First-principles data

Compound & Symmetry & Case & Theory & Remark & Result \\
\hline
bare Ru(0001) & - & F atom (bonded to C; one of 3 alike) of intact adsorbed CF3COOH, coverage 0.99 per nm² & r²SCAN on r²SCAN+rVV10 geometries & - & ground-state Bader charge of F -0.68 e; q_Bader(F) with the core hole (hole charge included) 0.04 e; core-hole-induced increase in the adsorbate's Bader electron count (overestimates CT) 0.40; initial-state ΔBE(F 1s) range across like atoms (max − min) 0.11 eV \\
α-cristobalite SiO2(101) with a surface Si–CH3 density of 4.9 nm⁻² & - & F atom (bonded to Si of the surface) of reacted XeF2 (split into CH3FXe (with CH3 from the slab, with no bond to the surface) and F (on Si)), adsorbate coverage of 0.61 per nm² & r²SCAN on r²SCAN+rVV10 geometries & other products may be lower & ground-state Bader charge of F -0.86 e; q_Bader(F) with the core hole (hole charge included) -0.03 e; core-hole-induced increase in the adsorbate's Bader electron count (overestimates CT) 0.14 \\
clean CoSi2(111) surface with Si–Co–Si trilayer termination & - & F atom (bonded to Si of the surface) of reacted CF (split into C (on Si) and F (on Si)), adsorbate coverage of 0.91 per nm² & r²SCAN on r²SCAN+rVV10 geometries & other products may be lower & ground-state Bader charge of F -0.86 e; q_Bader(F) with the core hole (hole charge included) -0.08 e; core-hole-induced increase in the adsorbate's Bader electron count (overestimates CT) 0.25 \\
bare, unpassivated (0001) surface of the α polymorph of Al2O3 & - & F atom (in F4Mo; bonded to Mo; one of 3 alike) of reacted MoF6 (split into F4Mo (on Al and O) and 2 × F (on Al)), adsorbate coverage of 0.73 per nm² & r²SCAN on r²SCAN+rVV10 geometries & other products may be lower & ground-state Bader charge of F -0.51 e; initial-state ΔBE(F 1s) range across like atoms (max − min) 0.25 eV \\
clean AlN(10-10) surface & - & F atom (bonded to Si; one of 2 alike) of intact adsorbed SiF4, adsorbate coverage of 1.08 per nm² & r²SCAN on r²SCAN+rVV10 geometries & at best metastable, as a reacted form is lower & ground-state Bader charge of F -0.82 e \\
bare (010) surface of NiSi (space group Pnma, b < a and b < c) & - & F atom (bonded to Mo, and to Ni of the surface) of intact adsorbed MoF6, adsorbate coverage of 0.89 per nm² & r²SCAN on r²SCAN+rVV10 geometries & the thin slab distorts; the surface is metastable, as it has a lower form; partly dissociated, with a bond stretched by over 18%; at best metastable, as a reacted form is lower & ground-state Bader charge of F -0.70 e; q_Bader(F) with the core hole (hole charge included) -0.03 e; core-hole-induced increase in the adsorbate's Bader electron count (overestimates CT) 0.60 \\
β-Si3N4(0001) termination carrying 6.0 NH2 + 6.0 NH per nm² & - & F atom (no bond to the surface; accepting 4 H bonds from N) of reacted XeF2 (split into Xe (with no bond to the surface), F (with no bond to the surface) and F (on Si)), adsorbate coverage of 0.67 per nm² & r²SCAN on r²SCAN+rVV10 geometries & other products may be lower & ground-state Bader charge of F -0.84 e; q_Bader(F) with the core hole (hole charge included) -0.03 e; core-hole-induced increase in the adsorbate's Bader electron count (overestimates CT) 0.18 \\
Si(100)-(2×1):H with H–Si–Si–H dimers & - & F atom (bonded to Ta; F-Ta 1.87 Å; one of 4 alike) of intact adsorbed TaF5, adsorbate coverage of 0.85 per nm² & r²SCAN on r²SCAN+rVV10 geometries & - & ground-state Bader charge of F -0.64 e \\
a-HfO2/a-SiO2 between TiN(001) electrodes with 1.7 extra O atoms per nm² & - & added F atom (bonded to 1 Ti at 1.98 Å and 1 Hf at 2.14 Å with an angle of 103°; 1.8 Å into the amorphous HfO2 from the electrode's outer plane) at interstitial F (1.8 Å into the amorphous HfO2 from the electrode's outer plane) in a stack & DFT (r2SCAN) & one small model of the interface; includes a wider rearrangement of the stack & ground-state Bader charge of F -0.78 e; number of electrons gained by the core-ionized atom in bands within ~1 eV of E_F 0.00 \\
TiSi2(001) (Strukturbericht C54, clean surface) & - & F atom (bonded to N; one of 3 alike) of intact adsorbed NF3, adsorbate coverage of 0.64 per nm² & r²SCAN on r²SCAN+rVV10 geometries & the thin slab distorts; the surface is metastable, as it has a lower form; at best metastable, as a reacted form is lower & ground-state Bader charge of F -0.30 e; q_Bader(F) with the core hole (hole charge included) 0.11 e; core-hole-induced increase in the adsorbate's Bader electron count (overestimates CT) 0.91; initial-state ΔBE(F 1s) range across like atoms (max − min) 0.19 eV \\
HfZrO4 & Pc & F on O's site next to N on O's site, polar orthorhombic phase, Hf and Zr in alternate (001) planes, charge 0, on the O site with 2 Zr at 2.04 to 2.16 Å and 1 Hf at 2.13 Å and the O site with 2 Hf at 2.12 to 2.24 Å and 2 Zr at 2.15 to 2.26 Å, atom: F with 2 Zr at 2.12 to 2.33 Å, 1 Hf at 2.26 Å, 1 N at 2.53 Å and 3 O at 2.66 to 2.74 Å, part of the defect & DFT (r2SCAN) & - & ground-state Bader charge of F -0.81 e \\
cubic Mo3Si & Pm-3n & F_i migration, at the highest-energy saddle point for 3D diffusion, F coordinated by 3 Mo and 2 Si & DFT (r2SCAN) & - & Bader charge on F -0.86 e; F Bader volume 7.6 Å³ \\
gaseous fluoromethane (CH3F) & - & F atom (bonded to C), gas phase, single molecule & r²SCAN on r²SCAN+rVV10 geometries & - & ground-state Bader charge of F -0.67 e; q_Bader(F) with the core hole (hole charge included) 0.09 e \\
clean Rh(111) & - & F atom (bonded to Mo; F-Mo 1.87 Å) of intact adsorbed MoF6, adsorbate coverage of 1.01 per nm² & r²SCAN on r²SCAN+rVV10 geometries & - & ground-state Bader charge of F -0.55 e \\
hydroxylated (-111) face of monoclinic-phase HfO2 bearing 2.3 terminal and 2.3 bridging OH groups per square nanometer & - & F atom (in ClF, which has no bond to the surface; bonded to Cl; accepting an H bond from O) of reacted ClF3 (split into ClF2 (on Hf) and F (on Hf)), adsorbate coverage of 0.76 per nm² & r²SCAN on r²SCAN+rVV10 geometries & other products may be lower & ground-state Bader charge of F -0.47 e \\
O/TiN(111) (1 ML in bulk-continuation N sites, 1/3 of the O present as OH) & - & F atom (bonded to Ti of the surface; one of 2 alike) of reacted XeF2 (split into Xe (with no bond to the surface) and 2 × F (on Ti)), adsorbate coverage of 1.08 per nm² & r²SCAN on r²SCAN+rVV10 geometries & an idealized termination; other products may be lower & ground-state Bader charge of F -0.66 e; q_Bader(F) with the core hole (hole charge included) 0.01 e; core-hole-induced increase in the adsorbate's Bader electron count (overestimates CT) 0.36; initial-state ΔBE(F 1s) range across like atoms (max − min) 0.10 eV \\
tetragonal TiAlN2 & I4_1/amd & one F atom captured by the Al monovacancy, F next to 1 Al and 2 Ti and 4 N, one Ti atom moved from its own site to a site of Al & DFT (r2SCAN) & - & Bader charge on F -0.77 e; F Bader volume 8.7 Å³ \\
bare Mo(110) & - & F atom (in F4Mo; bonded to Mo, and to Mo of the surface; one of 3 alike) of reacted MoF6 (split into F4Mo (on Mo) and 2 × F (on Mo)), coverage 0.89 per nm² & r²SCAN on r²SCAN+rVV10 geometries & other products may be lower & ground-state Bader charge of F -0.70 e; q_Bader(F) with the core hole (hole charge included) -0.04 e; core-hole-induced increase in the adsorbate's Bader electron count (overestimates CT) 0.65; initial-state ΔBE(F 1s) range across like atoms (max − min) 0.33 eV \\
Si2N2O & Cmc21 & F on O's site next to a vacancy of Si, charge -3, atom: F with 1 Si at 1.58 Å, part of the defect & DFT (r2SCAN) & - & ground-state Bader charge of F -0.85 e \\
clean amorphous InGaZnO4 surface & - & F atom (bonded to Si) of intact adsorbed SiF4, adsorbate coverage of 0.86 per nm² & r²SCAN on r²SCAN+rVV10 geometries & one small patch, and a learned potential made the glass & ground-state Bader charge of F -0.83 e; q_Bader(F) with the core hole (hole charge included) 0.01 e; core-hole-induced increase in the adsorbate's Bader electron count (overestimates CT) 0.17 \\
bare Ir(111) & - & F atom (bonded to Ti; one of 2 alike) of intact adsorbed TiF4, coverage 0.98 per nm² & r²SCAN on r²SCAN+rVV10 geometries & - & ground-state Bader charge of F -0.62 e; q_Bader(F) with the core hole (hole charge included) 0.03 e; core-hole-induced increase in the adsorbate's Bader electron count (overestimates CT) 0.58 \\
C-type Sc2O3 & - & fluorine atom occupying an oxygen lattice site (FO), charge -1, atom: F with 4 Sc at 2.14 to 2.60 Å and 4 O at 2.67 to 2.76 Å, part of the defect & DFT (r2SCAN) & - & ground-state Bader charge of F -0.84 e \\